With r2SCAN, we obtain for an In atom (bonded to 6 O; 3.10 Å from the defect) at interstitial H (charge +1; as a hydroxyl; nearest metals Ga at 2.4 Å, Zn at 2.5 Å, In at 2.7 Å, Ga at 2.8 Å and In at 3.1 Å) in InGaZnO₄ in the amorphous phase (remark: such values missed their lab check, which had only other elements; a learned potential made the glass) a quadrupole coupling C_Q of ¹¹⁵In of -239 MHz and a field-gradient asymmetry η of 0.79.